titanium monosilicide [Pnma, no. 62], randomly distributed Si vacancies, 6% of Si sites, equivalent to 3.1 per 100 total lattice sites
functional: LDA on PBEsol geometries
DOS at EF: 0.56 states/(eV atom)

H-covered Si(110), reaction SiHCl(g) + H* → SiH2Cl* (insertion in a surface bond) at a surface Si atom, 1.25 nm² supercell
functional: transition-state theory on rev-vdW-DF2//r2SCAN+rVV10
remark: not checked against measurements
log10 of the number of barrier crossings per second per free site from the gas at 1 Torr, 600 °C: 4.1
log10 of the number of barrier crossings per second per free site from the gas at 1 Torr, 800 °C: 3.7
log10 of the number of barrier crossings per second per free site from the gas at 1 Torr, 1000 °C: 3.5
log10(k/s⁻¹) from the adsorbed state at 400 °C: 11.1
log10(k/s⁻¹) from the adsorbed state at 600 °C: 11.4
log10(k/s⁻¹) from the adsorbed state at 800 °C: 11.6

BH₂OC(CH₃)(CHC(CH₃)(O))* → BH₂* + acac* on Ru(10-11), acac: acetylacetonate
functional: optB88-vdW//rev-vdW-DF2
remark: not checked against measurements
reaction energy for separately adsorbed reactants and products: -0.20 eV

α-cristobalite SiO₂(101) surface with a single-silanol density of 4.9 nm⁻², reaction O-Ru(EtCp)* + H2O → O-Ru(OH)* + EtCpH (co-reactant's ligand exchange; following O-H* + Ru(EtCp)(dmpd) → O-Ru(EtCp)* + Hdmpd; the grafted Ru is bonded to one O and one OH of the surface; dmpd = 2,4-dimethylpentadienyl), 1.63 nm² supercell
functional: ωB97M-V//r2SCAN+rVV10 with a CCSD(T) cluster correction
remark: r2SCAN+rVV10 missed its lab check on barriers; a lower path may exist; a spin crossing wasn't calculated
Ea from the adsorbed state: 1.48 eV
transition-state energy relative to the separated reactants: 0.64 eV
reverse barrier from an intermediate: 0.46 eV

inward H diffusion at W(110), 1.8 H nm⁻², initial state: lowest-energy site ≤ 2.15 Å deep, final state: lowest-energy site 2.15–4.3 Å deep
functional: RPBE on rescaled rev-vdW-DF2 geometries
overall ΔE‡ (no ZPE correction): 0.37 eV

the gas-phase dissociative ionization e⁻ + GeBr3I → GeBr3⁺ + I + 2 e⁻
functional: CCSD(T)//ωB97X-D3(BJ)
remark: not checked against measurements
thermodynamic threshold energy at 0 K: 10.47 eV

gas-phase reaction PdMe2(tmeda) → PdMe(tmeda) + Me, tmeda: tetramethylethylenediamine
functional: a collision-limit estimate on ωB97M(2)//PBE0-D3(BJ)
remark: not checked against measurements
upper limit of log10 k∞ (k∞ in s⁻¹) at 200 °C: -10.4
upper limit of log10 k∞ (k∞ in s⁻¹) at 300 °C: -5.2
upper limit of log10 k∞ (k∞ in s⁻¹) at 400 °C: -1.6

free-standing h-BN monolayer with an Pd adatom
functional: rev-vdW-DF2
remark: the electrons may not be bound; such values missed their lab check
charge-state transition level (−1/0) referenced to the VBM: 4.04 eV
defect level ε(0/-1) with respect to the vacuum level: -1.93 eV

reaction Cu(cod)* → Cu(cyclo[CH2CH2CHCHCH2CHCHCH])* + H* on Cu(111), cod: 1,5-cyclooctadiene
functional: RPBE//rev-vdW-DF2
remark: this method puts whole depositions too far uphill
reaction energy for separately adsorbed reactants and products: 1.00 eV

ZrC [Fm-3m], cleavage on the (211) plane, a cut that shares one atomic plane's atoms between the two sides, with C outermost on one side and Zr on the other
functional: r2SCAN+rVV10 on r2SCAN geometries
remark: not checked against measurements; may depend on the slab's thickness; a molecule has left the face, so the crystal has begun to decompose; r2SCAN probably overstates the clean faces' magnetism
relaxed work of separation W_sep in the 1×1 surface cell (both surfaces combined): 6.15 J/m^2

interstitially incorporated Cu in amorphous Zr₂Al₂O₇, total cell charge 0, mean over cells of the lowest-energy site
functional: r2SCAN
remark: not checked against measurements; a learned potential made the glass; charge or spin leaves the guest in some cells; the glass settled further in some cells
E_sol vs. bulk Cu: 2.42 eV
insertion energy relative to an isolated Cu atom: -1.47 eV

breaking of the Si-N bond by HF₂⁻(aq) in SiN_x modeled as the cluster Si(NH₂)₂F-NHSiH₃, 1 further explicit water, etchant at 1 mol/L, associative path
functional: B3LYP-D4/C-PCM
remark: this method missed its lab check; probably overstates the barrier, as another protonated group would leave first; with so few waters the separated reactants lie too high, so the etchant seems too reactive; ωB97M-V's Si-N barriers are far below those from measured etch rates
increase in Gibbs energy at 25 °C across the pair of points setting the barrier in ωB97M-V: 45.1 kJ mol⁻¹

wurtzite-structure AlN containing 16.7 at.% magnesium and 8.33 at.% vanadium relative to total cations, unstressed, one Al₃₆Mg₈V₄N₄₈ SQS, uniform polarity inversion across the flat-layer hexagonal state
functional: r2SCAN+rVV10
remark: not checked against measurements
switching barrier Eb: 146.9 meV per formula unit
E_reversed − E_initial (dopants fixed in place): 6.9 meV per formula unit
Psp (half the switching charge along c): 131.2 μC/cm²

gaseous Mn(MeCp)⁻, anion of: (methylcyclopentadienyl)manganese
functional: ωB97M-V//ωB97X-D3(BJ)
ground-state 2S + 1 value: 6

alpha-tin monoxide [P4/nmm, no. 129], silicon substituting for oxygen (Si_O), Δμi = 0 for all elements, relative to the elemental phases
functional: rev-vdW-DF2 with HSE06 band edges
remark: an unsure finite-size correction; not checked against measurements
defect formation energy E^f for a mid-gap Fermi level: 6.54 eV
stable charge state q at midgap EF: 0.00 e

unsupported (100) nanosheet comprising 8 cationic layers of t-ZrO₂ (P42/nmc), hkl in the 3.6 × 3.6 × 5.2 Å cell setting, O → 2 F substitution at a coverage of 1 per 37 Å² on each surface
functional: one-shot HSE06 on r2SCAN+rVV10 orbitals and geometries
remark: not checked against measurements; it may have no barrier to the lower form; only metastable
γ_surf (mean of both faces, relative to the crystal and free HF and H2O at 0 K): 0.2 J/m^2
E_rel w.r.t. bulk monoclinic P21/c, HF(g) and H₂O(g) at 0 K: 166.7 meV per cation